Calculated properties

a Si3C(001) slab (Cmcm, no. 63) (6.6-Å-thick slab) was studied in DFT (PBEsol), where its density of states within about 0.2 eV of the Fermi level equals 0.476 states/eV per atom.

The (110) surface of Ta2Ni2GeSi (Pmc21) (9.8 Å film) was studied in HSE06 hybrid DFT, where its density of states within about 0.2 eV of the Fermi level equals 0.538 states/eV per atom.

Within r2SCAN meta-GGA, a film with its surfaces parallel to the (101) planes of Hf3Zn2In (~12 Å slab cut parallel to {301} of the tetragonal parent structure, with Al occupying the outermost Zn sites) is found to have a density of states within about 0.2 eV of the Fermi level of 0.876 states/eV per atom.

Experiment gives Cr2As (P4/nmm) an ordered moment of 1.34 μB (Cu2Sb type, for Cr, M(II) site). Within PBEsol+SOC, Cr2As (P4/nmm) (remark: doubtful) is found to have a density of states within about 0.2 eV of the Fermi level of 0.699 states/eV per atom, a largest spin moment on one atom of 1.424 μB and a largest orbital moment on one atom, in size of 0.006 μB.

a Fe2Co(10-10) slab (P-3m1, no. 164) (13.7-Å-thick slab) was studied in HSE06 hybrid DFT, where its density of states within about 0.2 eV of the Fermi level equals 0.221 states/eV per atom, its spin polarisation near the Fermi level equals -26.28 % and its largest spin moment on one atom equals 3.262 μB.

Within WC, a Ti4RuPd(101) slab (P4/mmm, no. 123) (5.8-Å-thick slab) is found to have a density of states within about 0.2 eV of the Fermi level of 1.162 states/eV per atom.

an ordered Ta2W0.5Mo2.5(110) slab (P4/mmm, no. 123) (9.0-Å-thick slab) was studied in DFT (PBEsol) (remark: doubtful), where its density of states within about 0.2 eV of the Fermi level equals 0.716 states/eV per atom.

an AgCu2Al2(100) slab (P4/mbm, no. 127) (10.7-Å-thick slab) was studied in HSE06 hybrid DFT, where its density of states within about 0.2 eV of the Fermi level equals 0.150 states/eV per atom.

a CoCuSn4(11-20) slab (R-3m, no. 166) (4.4-Å-thick slab) was studied in r2SCAN+rVV10, where its density of states within about 0.2 eV of the Fermi level equals 0.681 states/eV per atom.

The (11-20) surface of Ta3W2Mo (P3m1) (9.1 Å film) was studied in DFT (PBEsol) (remark: doubtful), where its density of states within about 0.2 eV of the Fermi level equals 0.792 states/eV per atom.

Within r2SCAN meta-GGA, a Lu5Ir2(110) slab (C2/c, no. 15) (11.6-Å-thick slab) is found to have a density of states within about 0.2 eV of the Fermi level of 0.757 states/eV per atom.

A (001)-oriented surface of uranium monoantimonide (USb) (Fm-3m, no. 225) (9.1-Å-thick slab) was studied in r2SCAN meta-GGA (remark: doubtful: the cell isn't fully relaxed), where its density of states within about 0.2 eV of the Fermi level equals 1.311 states/eV per atom, its spin polarisation near the Fermi level equals 89.11 % and its largest spin moment on one atom equals 2.723 μB.

Within HSE06 hybrid DFT, Sc4ZrRh5 (P4/mmm, no. 123) (remark: doubtful) is found to have a density of states within about 0.2 eV of the Fermi level of 0.376 states/eV per atom.

Within DFT (PBEsol), Pd6Ag2B (Fm-3m, no. 225) is found to have a density of states within about 0.2 eV of the Fermi level of 0.496 states/eV per atom.

Within DFT (PBEsol), a MnSn(10-11) slab (P6/mmm, no. 191) (10.6-Å-thick slab) is found to have a density of states within about 0.2 eV of the Fermi level of 0.710 states/eV per atom, a spin polarisation near the Fermi level of -36.14 % and a largest spin moment on one atom of 3.358 μB.

a Mg2Ga(10-10) slab (R32, no. 155) (9.2-Å-thick slab) was studied in DFT (PBEsol), where its density of states within about 0.2 eV of the Fermi level equals 0.396 states/eV per atom.

ScV2 (I4/mmm, no. 139) was studied in DFT (PBEsol), where its density of states within about 0.2 eV of the Fermi level equals 0.994 states/eV per atom and its mean Fermi velocity equals 2.673 10⁵ m/s.

an Y3CBi(10-10) slab (P63/mmc, no. 194) (5.8-Å-thick slab) was studied in r2SCAN meta-GGA, where its density of states within about 0.2 eV of the Fermi level equals 0.629 states/eV per atom.

Within DFT-LDA, a MoPt2(001) slab (Immm, no. 71) (4.1-Å-thick slab) is found to have a density of states within about 0.2 eV of the Fermi level of 1.926 states/eV per atom.

A film with its surfaces parallel to the (100) planes of ordered Hf0.8Ti0.2C (~7 Å thick ({310} of the parent cubic lattice), outermost C replaced by Si) was studied in r2SCAN meta-GGA, where its density of states within about 0.2 eV of the Fermi level equals 0.337 states/eV per atom.

Within SOGGA, a BaMnRhP2(100) slab (I-4m2, no. 119) (5.9-Å-thick slab) is found to have a density of states within about 0.2 eV of the Fermi level of 0.691 states/eV per atom, a spin polarisation near the Fermi level of -10.07 % and a largest spin moment on one atom of 2.878 μB.

niobium(IV) fluoride (NbF4) (I4/mmm, no. 139) was studied in r2SCAN+rVV10 (remark: doubtful: the average over energy may be far from the value at the Fermi level itself, and can even change the other way), where its density of states within about 0.2 eV of the Fermi level equals 0.458 states/eV per atom.

InGaPSb (P3m1) was studied in r2SCAN+D3(BJ), where its density of states within about 0.2 eV of the Fermi level equals 0.112 states/eV per atom.

Within r2SCAN meta-GGA, a Nb4RhPt3(110) slab (P4/mmm, no. 123) (3.9-Å-thick slab) is found to have a density of states within about 0.2 eV of the Fermi level of 1.029 states/eV per atom.

Ta3GeSi5 (C2, no. 5) was studied in rev-vdW-DF2, where its density of states within about 0.2 eV of the Fermi level equals 0.333 states/eV per atom.

Within r2SCAN+D3(BJ), an Au3InGaSb(001) slab (P21/m, no. 11) (8.1-Å-thick slab) is found to have a density of states within about 0.2 eV of the Fermi level of 0.325 states/eV per atom.

Within HSE06 hybrid DFT, the (100) surface of La4Sn2O (I4/mmm) (4.8 Å film) is found to have a density of states within about 0.2 eV of the Fermi level of 0.875 states/eV per atom.

a RuNi5(010) slab (Pmmn, no. 59) (3.7-Å-thick slab) was studied in HISS, where its density of states within about 0.2 eV of the Fermi level equals 0.160 states/eV per atom, its spin polarisation near the Fermi level equals -26.17 % and its largest spin moment on one atom equals 2.032 μB.

Within DFT (PBEsol), a Ta2W3Si10(100) slab (C2/m, no. 12) (12.5-Å-thick slab) is found to have a density of states within about 0.2 eV of the Fermi level of 0.394 states/eV per atom.

an ordered Zr0.5Ti0.5Si2(110) slab (Pmma, no. 51) (7.6-Å-thick slab) was studied in TM, where its density of states within about 0.2 eV of the Fermi level equals 0.370 states/eV per atom.

Within r2SCAN meta-GGA, a BaIrGa2(11-20) slab (R-3m, no. 166) (4.3-Å-thick slab) is found to have a density of states within about 0.2 eV of the Fermi level of 0.639 states/eV per atom.

a Zr4TiZn(101) slab (P4/mmm, no. 123) (9.0-Å-thick slab) was studied in r2SCAN meta-GGA, where its density of states within about 0.2 eV of the Fermi level equals 1.335 states/eV per atom.